Computed values

According to rev-vdW-DF2, SSi2 (space group P21/m) (remark: doubtful: it relaxed to a cell whose proportions differ from the given one's by over 8%) has a calculated energy gap of 0.02 eV. According to HSEsol, a slab model of the (001) surface of GeMnZr (thickness: approx. 14 Å, indexing: ordered cell, substitution: Hf for outermost Zr) has a calculated energy gap of 0.00 eV.